Simulation summary

Task: estimate the DD-PBE0 on HSE06 geometries result for Cl on O's site in monoclinic ZrO2 (space group P21/c) (charge +2, spin 1/2, on the O site with 3 Zr at a mean 2.09 Å, about C1 symmetry, nucleus: Zr with 7 O at 2.06 to 2.30 Å and 1 Cl at 2.95 Å, 2.19 Å from the atom with the most spin) (remark: this charge is never the stable one; the isotropic part is numerically unsure by about 3 MHz; the isotropic part lacks core polarization).
Answer: isotropic ⁹¹Zr hyperfine coupling a 6.38 MHz